Crystal, System, Functional, Remark, "Segregation energy, E_seg, with the solute at an interstitial site in bulk CuAl2 as reference (negative for attraction) [eV]"
interstitial C at the metastable form of the Σ5 (310)[001] symmetric tilt grain boundary in θ-CuAl2, "lowest-energy interstitial site, one solute atom per 0.91 nm²", r²SCAN, not checked against measurements; a lower structure may exist, -0.68